DFT results

According to r2SCAN meta-GGA, Zn$_5$Mg$_2$O$_7$ in Imm2 (Imm2 order with 29% unlike pairs) has a directionally averaged hole effective mass (harmonic mean) of 0.787 m₀.
According to PET-OMat-S (machine-learned potential), PdSi$_3$ in Pmmn has a bulk modulus B$_0$ of 111 GPa.
At the r2SCAN meta-GGA level, Ag2SnS2Te in Cmc21 (+1% uniaxial strain along [100]) shows an elastic strain energy of 0.312 meV/atom and a σ$_{uniaxial}$ (tensile > 0) of 0.406 GPa.
At the r2SCAN meta-GGA level, AlIn$_5$N$_3$As$_3$ in P3m1 shows a V/N of 20.5 Å³ per atom.